Simulation summary

compound; symmetry; functional; bulk modulus [GPa]; measured
CaCdFeTaO6; R3; r²SCAN+U; 170; -
Sr2RuPbC24H24Cl8; P-1, #2; r²SCAN+rVV10; 46; -
γ-silicon nitride; -; r²SCAN+rVV10; 325; bulk modulus = 308 GPa (γ)
pyrite-type platinum diphosphide; -; r2SCAN; 192; -